Computed values

compound; symmetry; system; theory; result
FeCo2Sn4; I4/mmm; -; WC; "DOS within ~0.2 eV of EF 0.689 states/eV per atom; spin polarisation near the Fermi level -15.11 %; maximum local spin moment 1.503 Bohr magnetons"
SrRhGa; P4/nmm, #129; -0.75% equibiaxial strain in (001); DFT (r2SCAN); "DOS within ~0.2 eV of EF 0.255 states/eV per atom; energy difference ΔE with respect to the unstrained lattice 1.042 meV per atom; average in-plane stress (σxx + σyy)/2 (tensile > 0) -0.947 GPa"
Hf2SSe2Te; P3m1; +1.5% uniaxial strain along [11-20]; rev-vdW-DF2; "DOS within ~0.2 eV of EF 0.211 states/eV per atom; energy difference ΔE with respect to the unstrained lattice 1.678 meV per atom; axial stress under uniaxial loading (tensile positive) 1.430 GPa"
BaCd4La; F-43m, #216; -; AM05; DOS within ~0.2 eV of EF 0.722 states/eV per atom
LuPd2Ge2; I4/mmm, #139; -; MS2; DOS within ~0.2 eV of EF 0.500 states/eV per atom
ZnSbSe; Pmn2_1, #31; -; r2SCAN-L; DOS within ~0.2 eV of EF 0.328 states/eV per atom
purple plague (AuAl2); -; -0.5% equibiaxial strain in (111); r2SCAN-L; "DOS within ~0.2 eV of EF 0.308 states/eV per atom; mean Fermi velocity ⟨vF⟩ 10.69 10⁵ m/s; energy difference ΔE with respect to the unstrained lattice 0.399 meV per atom; average in-plane stress (σxx + σyy)/2 (tensile > 0) -0.664 GPa"
Mg3Zn2Ag3; P-62m, #189; -; DFT-PBEsol; DOS within ~0.2 eV of EF 0.307 states/eV per atom
CoBi2O6; P-31m, #162; +2.4% [0001] uniaxial strain, lateral dimensions fixed; r2SCAN+rVV10; "DOS within ~0.2 eV of EF 0.284 states/eV per atom; spin polarisation near the Fermi level -94.22 %; maximum local spin moment 2.715 Bohr magnetons; energy difference ΔE with respect to the unstrained lattice 3.135 meV per atom; axial stress under uniaxial loading (tensile positive) 3.336 GPa"
Ta3In; P4/mmm, #123; [001] axis strained uniaxially by +0.8%; hybrid DFT (HSE06); "DOS within ~0.2 eV of EF 0.394 states/eV per atom; mean Fermi velocity ⟨vF⟩ 4.884 10⁵ m/s"
TiHf2NbC4; Pmm2; on the lattice of TiTa2NbC4; HISS; DOS within ~0.2 eV of EF 0.145 states/eV per atom
In3AlN3As; Pmm2; -; vdW-DF3-opt1; DOS within ~0.2 eV of EF 0.113 states/eV per atom
NbWV2Si4; Pmm2; on the lattice of NbWTi2Si4; BEEF-vdW; DOS within ~0.2 eV of EF 0.734 states/eV per atom
SrCaPd2Zn; Imm2, #44; -; r2SCAN+rVV10; DOS within ~0.2 eV of EF 0.401 states/eV per atom
HfTa3CN3; Pm-3m, #221; -; r2SCAN-L; DOS within ~0.2 eV of EF 0.411 states/eV per atom
alpha-Sr2VO4; -; -; DFT (r2SCAN); "DOS within ~0.2 eV of EF 0.282 states/eV per atom; spin polarisation near the Fermi level 96.90 %; maximum local spin moment 0.857 Bohr magnetons"
Pd2AgAl; P4/mmm, #123; -; LAK; "DOS within ~0.2 eV of EF 0.296 states/eV per atom; mean Fermi velocity ⟨vF⟩ 9.011 10⁵ m/s"
Sc2HfAu2; P-3m1, #164; -; TM; DOS within ~0.2 eV of EF 0.996 states/eV per atom
ScRuCoP2; I-4m2, #119; -; DFT-PBEsol; "DOS within ~0.2 eV of EF 0.439 states/eV per atom; Voigt–Reuss–Hill shear modulus 99.59 GPa; E_VRH 256.1 GPa; elastic stiffness constant C11 328.7 GPa; elastic stiffness constant C12 133.2 GPa; elastic stiffness constant C13 129.7 GPa"
La2RuGe; Amm2, #38; -; HISS; "DOS within ~0.2 eV of EF 0.259 states/eV per atom; mean Fermi velocity ⟨vF⟩ 4.745 10⁵ m/s"
Zr2GaN; P6_3/mmc, #194; same cell size and shape as Ti2GaN; hybrid DFT (HSE06); DOS within ~0.2 eV of EF 0.227 states/eV per atom
MoP2; Cmc2_1, #36; -1% equibiaxial strain in (100); r2SCAN+rVV10; "DOS within ~0.2 eV of EF 0.165 states/eV per atom; energy difference ΔE with respect to the unstrained lattice 3.999 meV per atom; average in-plane stress (σxx + σyy)/2 (tensile > 0) -4.336 GPa"
ordered Sn0.375Si0.125Ge0.5; Cm, #8; -; AM05; DOS within ~0.2 eV of EF 0.102 states/eV per atom
In2GaNSb2; P3m1; -1.5% biaxial strain in the (11-20) plane; hybrid DFT (HSE06); DOS within ~0.2 eV of EF 0.122 states/eV per atom